Li₃SbTe₄ in P4̄3m, neutral Te_{Sb} center, supercell size: 32 atoms by PBEsol -> computed width of the largest electronic gap close to EF 0.540 eV, computed E_gap (HOMO-LUMO) 0.058 eV
PtS (platinous sulfide) in P4₂/mmc by r²SCAN -> incompressibility 145 GPa
Cr₃CoS₄Br₄, 2D form by PET-OMat-S (machine-learned potential) -> ΔHf -0.73 eV/atom
InSb, (110) film, about 11 Å thick, with P for the outermost Sb by r²SCAN -> conduction band minimum below the vacuum level 4.31 eV
Zr₂CSi(010) slab in Pmc2₁, 10.1-Å-thick slab by PBEsol -> nearest-neighbor distance averaged over all atoms 2.329 Å, film thickness t from the outermost nuclear positions 8.843 Å, shortest interatomic distance 2.151 Å
NaLiTaNbO₆ in R3, neutral V_{Li} center, 40 atoms per supercell, pure elements as reference by PBE (remark: doubtful: it includes the strain energy of another functional's geometry) -> ΔEf 5.45 eV
Ga5P2As3 in Imm2, (100) surface, 3.9 Å film by r²SCAN (remark: doubtful: the k-points may have missed a band edge, or a crossing of bands) -> conduction band minimum below the vacuum level 3.57 eV
D019 MoCo3 in P63/mmc, (0001) surface, 8.2 Å film by PBE -> density of states N(E) averaged over approximately EF ± 0.2 eV 1.115 states/eV per atom, near-EF spin polarization -35.44 %, maximum site-projected spin moment 0.767 Bohr magnetons
Al₂PAs in P3̄m1, Sn_{Al} center (site 2 of 5), sublattice concentration 1/24 by PBE -> density of states N(E) averaged over approximately EF ± 0.4 eV 0.206 states/eV per atom
IrPt₃Si₄ in Pm, Sb_{Si} center (site 4 of 4), sublattice concentration 1/16 by PBE -> unit cell dimension a 5.607 Å, b 3.643 Å, lattice parameter c 6.050 Å, ⟨dNN⟩ (dopant site, 8-fold coordination) 2.738 Å, volume change per atom 2.357 %
t-zirconium(IV) oxide, neutral V_{Zr} center, supercell size: 24 atoms by r²SCAN -> computed width of the largest electronic gap close to EF 2.633 eV, computed E_gap (HOMO-LUMO) 1.048 eV; vs experimental value: undoped ZrO2 (tetragonal, P42/nmc): band gap = 5.8 eV
Ta₂O₅ (ditantalum pentoxide) in Cmmm, (010) surface plane, 13.1-Å-thick slab by PBE -> nearest-neighbor distance averaged over all atoms 1.944 Å, film thickness t from the outermost nuclear positions 11.10 Å, shortest interatomic distance 1.894 Å